Computed values

- TiNiSi$_2$ [#123], point defect Zr$_{Ti}$, 1/8 substitution: PET-OMat-S (machine-learned potential) substitution energy E$_{sub}$ 0.22 eV
- ordered GaP$_{0.25}$Sb$_{0.75}$ [#38], neutral point defect P$_{i}$, pure-element reservoirs, 32-atom supercell: SevenNet-l3i5 (machine-learned potential) ΔE$_f$ 1.18 eV
- TiNbO$_4$ [#119]: GGA-PBEsol net magnetization 0.11 μ_B/atom
- zinc silicate phase II, (110) facet, 5.0 Å thin film: GGA-PBEsol electron affinity 4.87 eV
- lithium niobate (LiNbO$_3$) [#15], (001) facet, 9.8 Å thin film: r2SCAN+D3(BJ)-ATM ionisation energy 6.51 eV
- CrTe, (10-10) film, about 10 Å thick: GGA-PBEsol net magnetization 1.86 μ_B/atom
- copper diselenide (CuSe$_2$) [#58], (010) facet, 12.2 Å thin film: GGA-PBEsol γ$_{surf}$ 0.29 J m-2
- K$_2$Ag$_2$TiTe$_4$ [#132]: PET-OMat-S+D3(BJ) (machine-learned potential) Hill shear modulus 9.73 GPa, modulus of elasticity (Hill average) 25.84 GPa, elastic stiffness c11 45.29 GPa, elastic stiffness c12 15.10 GPa, elastic stiffness c13 16.17 GPa, elastic stiffness c33 39.05 GPa